Calculated properties

At the r2SCAN+rVV10 level, MoSe6W2 in P3m1 shows an electron mass m* in the basal (ab) plane of 0.62 m_0 and a c-axis electron effective mass of 1.1 m_0. At the r²SCAN level, Hf2Pd2Sn in P4/mbm shows a magnitude of e²qQ/h at the Pd site of 93.4 MHz, a highest NQR transition frequency for Pd of 27.6 MHz, a Sn-site Vzz of 7.42 ×10²¹ V/m² and an EFG asymmetry parameter η at the Sn site of 0.00. According to r²SCAN, HfSi in Cmcm has an interband part of Im ε(ω) at a photon energy of 0.5 eV of 52, an interband part of Im ε(ω) at a photon energy of 0.75 eV of 48, an interband part of Im ε(ω) at a photon energy of 1 eV of 38, an interband part of Im ε(ω) at a photon energy of 1.25 eV of 30, an interband part of Im ε(ω) at a photon energy of 1.5 eV of 24 and an interband part of Im ε(ω) at a photon energy of 2 eV of 18. According to r2SCAN+rVV10, C4H15N5O5S in P-1 has a mean atoms-in-molecules (AIM) charge on C of 1.06 e, a mean atoms-in-molecules (AIM) charge on H of 0.36 e, a mean atoms-in-molecules (AIM) charge on O of -1.40 e, a mean atoms-in-molecules (AIM) charge on N of -1.34 e and a mean atoms-in-molecules (AIM) charge on S of 4.06 e. According to r²SCAN, Ho2InNi2 in P4/mbm has a formation energy per atom of -0.55 eV per atom. According to r²SCAN, Ag2Ba2Zn3 in C2/m has an interband part of Im ε(ω) at a photon energy of 0.5 eV of 63, an interband part of Im ε(ω) at a photon energy of 0.75 eV of 51, an interband part of Im ε(ω) at a photon energy of 1 eV of 34, an interband part of Im ε(ω) at a photon energy of 1.25 eV of 23, an interband part of Im ε(ω) at a photon energy of 1.5 eV of 18 and an interband part of Im ε(ω) at a photon energy of 2 eV of 10. At the r2SCAN+rVV10 level, C9H4N3OSTl in P21/c shows an average electron effective mass of 5.10 m_0. At the r²SCAN level, CdHg2Ti in P4/mmm shows an interband part of Im ε(ω) at a photon energy of 0.5 eV of 44, an interband part of Im ε(ω) at a photon energy of 0.75 eV of 24, an interband part of Im ε(ω) at a photon energy of 1 eV of 18, an interband part of Im ε(ω) at a photon energy of 1.25 eV of 17, an interband part of Im ε(ω) at a photon energy of 1.5 eV of 16 and an interband part of Im ε(ω) at a photon energy of 2 eV of 15. According to r2SCAN+U+rVV10, BaBr6MnTl2 in P21/c has a formation energy per atom of -1.47 eV per atom. At the r²SCAN level, argyrodite Ag8GeS6 shows a n(Ag 4d) per atom summed over filled states of 9.8, a centre of gravity of the occupied Ag 4d states with respect to the top of the valence band of -3.42 eV, a n(Ge 4s) per atom summed over filled states of 1.2, a centre of gravity of the occupied Ge 4s states with respect to the top of the valence band of -10.54 eV, a n(Ge 4p) per atom summed over filled states of 2.2 and a n(S 3p) per atom summed over filled states of 4.8. At the r²SCAN level, CeCu2O2Te2Y in P4mm shows an electron mass m* in the basal (ab) plane of 0.92 m_0. At the r2SCAN+rVV10 level, Na3Li2Br3Cl2 in I4/mmm shows an electron mass m* in the basal (ab) plane of 0.39 m_0 and a c-axis electron effective mass of 0.41 m_0. At the HSE06 level, Co2Sc2Sn in Cmmm shows a calculated band gap of 0.00 eV. According to r²SCAN, CaHf2Pd3 in P4/mmm has a mean atoms-in-molecules (AIM) charge on Ca of 1.34 e, a mean atoms-in-molecules (AIM) charge on Hf of 1.68 e and a mean atoms-in-molecules (AIM) charge on Pd of -1.57 e. At the r²SCAN level, AuGe8Y4 in Pmm2 shows a CIE L* of 79, an a* coordinate in CIELAB color space of 1, a CIELAB b* (+ yellow, − blue) of 3 and a colour coordinate C* (CIELAB) of 4. According to HSE06, GaMoO6Sc in P42nm has a calculated band gap of 2.88 eV.